formula; space group; system; theory; remark; result
an adlayer of CH3C on Si-terminated NbSi2(10-12); -; 1.53 nm² cell; RPBE//rev-vdW-DF2; not checked against measurements; "mean reaction energy per adsorbate for forming the adlayer from CH4(g) and H2(g), at 0.7 nm⁻² 2.03 eV; mean reaction energy per adsorbate for forming the adlayer from CH4(g) and H2(g), at 2.6 nm⁻² 2.14 eV; mean reaction energy per adsorbate for forming the adlayer from CH4(g) and H2(g), at 3.9 nm⁻² 2.27 eV; mean reaction energy per adsorbate for forming the adlayer from CH4(g) and H2(g), at 4.6 nm⁻² 2.41 eV"
gas-phase reaction e + IrBr → Br⁺ + Ir + 2e; -; -; PBE0-D3(BJ)//ωB97X-D3(BJ); "not checked against measurements; includes a large, rough spin-orbit shift"; 0 K thermochemical limit for the reaction 14.78 eV
fcc Al(111) substrate with a thin melt-and-quench Al2O3 coating; -; overlayer of 50 atoms/nm², configurational average (n = 2), 111 Å² surface supercell; r²SCAN + Boltzmann transport; "this method missed its lab check; a learned potential made the layer"; "non-specularity 1 − p of electron scattering (0 if specular) 0.822; Δρ·d per surface, thick-film limit 7.78 μΩ cm nm"
hexagonal NTa; P-6m2; randomly distributed C_N substitutional defects, concentration 12% on the nitrogen sublattice, 5.9 per 100 sites overall; r²SCAN on PBEsol geometries; -; "estimated relative weight of Ta states in the Fermi-level PDOS 94 %; estimated relative weight of N states in the Fermi-level PDOS 5 %; estimated relative weight of C states in the Fermi-level PDOS 1 %"
bare (100) face of TiN; -; "reaction Ru(dmbd)(CO)3 → Ru(CO)3* + dmbd* (Ru(dmbd)(CO)3 = tricarbonyl(2,3-dimethylbutadiene)ruthenium) at a full inhibitor layer of butanal (bound by butanal → C4H7O* + ½ H2; 5.6 per nm²), surface cell area 1.78 nm²"; rev-vdW-DF2//r²SCAN+rVV10; "not checked against measurements; from a constrained structure, not a true saddle; the inhibitors move aside, over an unknown barrier"; "saddle-point energy relative to the isolated reactants 5.19 eV; Ea from the adsorbed state 5.76 eV; change in transition-state energy on inhibition, inhibited minus uninhibited, most favourable site on each surface 5.68 eV"
clean Mo(110); -; "surface Mo atom (bonded to 10 Mo, and to C and O of the adsorbate; 0.1 Å above the adsorbate-free surface's top heavy atom; one of 3 alike) beside the adsorbed product of the step Co(C5H5)(CO)* → Co(C5H5)* + CO* (earlier: CoCp(CO)2 dissociates at its bond to CO), adsorbed at an areal density of 0.89/nm²"; r²SCAN ΔSCF on r²SCAN+rVV10 geometries; "its lab check passed, but had no case like this; the product may have lower forms"; "molybdenum 3d5/2 electron binding energy below the Fermi level after calibration against a single experimental peak 227.81 eV; Mo 3d5/2 CLS relative to the substrate component -0.09 eV; initial-state contribution to the substrate-referenced molybdenum 3d5/2 binding-energy shift 0.04 eV; final-state (screening) contribution to the Mo 3d5/2 binding energy shift from the substrate line -0.13 eV"
monoclinic GaInO4Zn; P2/m; complex formed by substitutional N on the O site and substitutional Si on the Ga site, Ga and Zn ordered in rows, charge 0, on the O site with 2 Ga at 1.90 Å and 2 Zn at 1.99 to 2.34 Å, atom: Si with 3 O at 1.66 to 1.69 Å and 1 N at 1.70 Å, part of the defect; DFT (r2SCAN); -; ground-state q_Bader(Si) 3.16 e
gaseous InMe2(StBu)⁻; -; doublet, anion of: (tert-butanethiolato)dimethylindium; ωB97X-D3(BJ); -; "minimum center–ligand bond length r(In–C) 2.212 angstrom; maximum In–C distance (central atom to ligand) 2.223 angstrom; internuclear separation R(In–S) 2.528 angstrom; C–In–C interatomic angle 111 degrees; smallest carbon–indium–sulfur angle 100 degrees; largest ∠C–In–S 109 degrees"
fourth transition state in the aqueous cleavage of the Si-N bond of Si(NH2)2(OH)-NHSiH3 (a cluster model of silicon nitride) by F⁻ with NH4⁺; -; "3 further explicit waters, etchant at 1 mol/L, its parts already together, associative path; at this point: H transfer"; B3LYP-D4/C-PCM; -; "Si(central)–N(leaving) bond length 1.841 angstrom; imaginary frequency magnitude 964 cm^-1"
free-standing monolayer 2H-MoS2; -; -; dielectric-dependent range-separated hybrid r²SCAN; such values missed their lab check; VBM relative to the vacuum level -6.66 eV
adlayer of EtCp on Si-terminated IrSi(011) (axes b < a < c); -; supercell area of 1.57 nm²; rev-vdW-DF2; -; "work function of the adsorbate-covered surface at 5.1 per nm² 4.24 eV; q_Bader per adsorbate (average, 5.1 nm⁻²) -0.60 e"
dissociation of gaseous (CF3)2C=CH2 into CF3C(CF2)CH2 and F; -; parent molecule: hexafluoroisobutene; r²SCAN-D4//ωB97X-D3(BJ); not checked against measurements; bond dissociation energy at 0 K 4.61 eV
β-Si3N4(0001) surface with 6.0 NH2 and 6.0 NH groups per nm²; -; "surface N atom (bonded to 2 Si, and to In of the adsorbate; 1.4 Å below the adsorbate-free surface's top heavy atom) beside the adsorbed product of the step N-H* + InMe3 → N-InMe2* + CH4, adsorbed at an areal density of 0.67/nm²"; r²SCAN on r²SCAN+rVV10 geometries; the product may have lower forms; "ground-state partial charge on N from Bader analysis -2.14 e; q_Bader(N) with the core hole (hole charge included) -1.63 e"
monoclinic O2Zr; P2_1/c; substitutional As on the Zr site, charge 0, spin 1/2, about C1 symmetry, nucleus: O with 1 As at 1.81 Å and 2 Zr at 2.16 to 2.21 Å, 1.81 Å from the atom with the most spin; r²SCAN on HSE06 geometries; "this charge is never the stable one; in a test radical the isotropic part was over 25% off the all-electron value"; "¹⁷O Fermi contact term -48.9 MHz; ¹⁷O dipolar hyperfine coupling T (A∥ = a_iso + 2T) -21.7 MHz"
reaction Co(EtCp)* → Co* + (EtCp)* on Co(0001); -; -; harmonic transition-state theory on optB88-vdW//rev-vdW-DF2; "the same calculation in rev-vdW-DF2 missed its lab check on barriers; the saddle has no imaginary mode on a rigid slab"; "log10 of the forward rate constant in s⁻¹ at 200 °C 5.0; log10 of the forward rate constant in s⁻¹ at 300 °C 6.2; log10 of the forward rate constant in s⁻¹ at 400 °C 7.1; log10 kb (s⁻¹ per site, unit coverages) at 300 °C 9.0"
polar orthorhombic (Pca21) HfO2 with Lu on 12.5% of the cation sites and Ta on 12.5% of the cation sites; -; stress-free, one quasi-random Hf24Lu4Ta4O64 cell; DFT (LDA); not checked against measurements; "arithmetic mean of the Voigt and Reuss bulk moduli 229 GPa; Hill shear modulus, GH 115 GPa"